DFT results

When a neutral Si vacancy in Zn2SnSiAs4 (I-42m) (32-atom cell) is calculated with DFT-PBEsol, the calculated energy gap between occupied and unoccupied states is 0.000 eV.
We ran evGW0@r2SCAN on neutral antisite carbon on the sulfur sublattice (C_{S}) in C1 Li1 N1 S1 (Pnma) (32-atom cell) and found that its calculated energy gap between occupied and unoccupied states is 4.166 eV.
When As3 In6 P1 Sb2 (P4̄m2) is calculated with r2SCAN+rVV10, the calculated energy gap between occupied and unoccupied states is 0.000 eV.
When silver-site mercury (Hg_{Ag}) in Ag1 In1 O4 Pt1 (Imma) (1 in 4) is calculated with DFT-PBEsol, the calculated energy gap between occupied and unoccupied states is 0.000 eV.
We ran HSE06+D3(BJ) on selenium-site gold (Au_{Se}) (site 1 of 3) in Hf1 Se3 (P2₁/m) (1 in 24) (remark: doubtful: a missing or small moment may come from starting with too little spin, or none) and found that its calculated energy gap between occupied and unoccupied states is 0.000 eV.
When zinc-site manganese (Mn_{Zn}) in stannite Cu₂ZnGeSe₄ (I4̄2m) (1 in 4) is calculated with r2SCAN+rVV10, the calculated energy gap between occupied and unoccupied states is 0.086 eV.
When the neutral hydrogen interstitial (Hᵢ) in Cd1 Mg1 Se3 Zn1 (Imm2) (30-atom cell) is calculated with DFT-r2SCAN, the calculated energy gap between occupied and unoccupied states is 0.997 eV.
We ran DFT-HSE06 on Au substituting for Mg in Mg2V2O7 (C2/c) (1 in 8) and found that its calculated energy gap between occupied and unoccupied states is 1.996 eV, its M_tot per cell is 1 Bohr magnetons and its highest spin magnetic moment among all atomic sites is 0.533 Bohr magnetons.
We ran DFT-HSE06 on arsenic-site carbon (C_{As}) in As1 Ba2 Bi1 Cd1 (Cmc2₁) (1 in 6) and found that its calculated energy gap between occupied and unoccupied states is 0.000 eV.
When Cr substituting for Ag in Ag2O3 (Fdd2) (1 in 12) is calculated with LDA+U, the calculated energy gap between occupied and unoccupied states is 0.000 eV.
When Al3 Ga3 N5 P1 (Pm) is calculated with optB86b-vdW, the calculated energy gap between occupied and unoccupied states is 0.000 eV.
We ran DFT-HSE06 on S substituting for N (next to 2 C) in FeC6N6H8O2 (C2/m) (1 in 12) and found that its calculated energy gap between occupied and unoccupied states is 1.588 eV, its M_tot per cell is 9 Bohr magnetons and its highest spin magnetic moment among all atomic sites is 3.694 Bohr magnetons.
We ran HSE06+D3(BJ) on oxygen-site nitrogen (N_{O}) (next to 1 V) in O10 Ta1 V3 (P4̄m2) (10% N) and found that its calculated energy gap between occupied and unoccupied states is 1.173 eV, its M_tot per cell is 1 Bohr magnetons and its highest spin magnetic moment among all atomic sites is 0.626 Bohr magnetons.
We ran r2SCAN+SOC on germanium-site sulfur (S_{Ge}) in As2 Ge1 Te4 (R3̄m) (1 in 4) and found that its calculated energy gap between occupied and unoccupied states is 0.000 eV.
We ran PBEsol+U on Ca substituting for Cu in Cu2HgSnTe4 (I-42m) (1 in 8) and found that its calculated energy gap between occupied and unoccupied states is 0.000 eV.
We ran rev-vdW-DF2 on silicon-site palladium (Pd_{Si}) in Mg2 O4 Si1 (Cmc2₁) (25% Pd) and found that its calculated energy gap between occupied and unoccupied states is 1.277 eV.
We ran rev-vdW-DF2 on hafnium-site yttrium (Y_{Hf}) (next to 2 S, 2 Se and 2 Te) in Hf2 S2 Se1 Te1 (Pm) (1 in 8) and found that its calculated energy gap between occupied and unoccupied states is 0.000 eV.
We ran DFT-r2SCAN on Pb substituting for Si (site 5 of 6) in Si3Ge2Sn (Pm) (1 in 12) and found that its calculated energy gap between occupied and unoccupied states is 0.164 eV.
When a neutral fluorine monovacancy (V_{F}) (site 1 of 2) in F6 Ge2 Pb1 (C2/m) (36-atom cell) is calculated with DFT-HSE06, the calculated energy gap between occupied and unoccupied states is 1.695 eV, the M_tot per cell is 1 Bohr magnetons and the highest spin magnetic moment among all atomic sites is 0.083 Bohr magnetons.
We ran r2SCAN+D3(BJ) on a neutral hafnium interstitial (Hfᵢ) in Hf1 S8 Sn1 Ti2 (P2/m) (24-atom cell) and found that its calculated energy gap between occupied and unoccupied states is 0.000 eV.
When copper-site cadmium (Cd_{Cu}) in Cu1 F3 (R3̄c) (1 in 8) is calculated with vdW-DF2, the calculated energy gap between occupied and unoccupied states is 0.000 eV.
We ran DFT-HSE06 on indium-site lead (Pb_{In}) in As1 Ga1 In1 Sb1 (P3m1) (1 in 9) and found that its calculated energy gap between occupied and unoccupied states is 0.000 eV.
We ran TM on Pb3Sn3S4Se2 (P-1) and found that its calculated energy gap between occupied and unoccupied states is 0.070 eV.
We ran r2SCAN+SOC on Pb substituting for Ga (site 1 of 2) in InCu3Ga4O8 (Pmm2) (1 in 8) and found that its calculated energy gap between occupied and unoccupied states is 0.000 eV.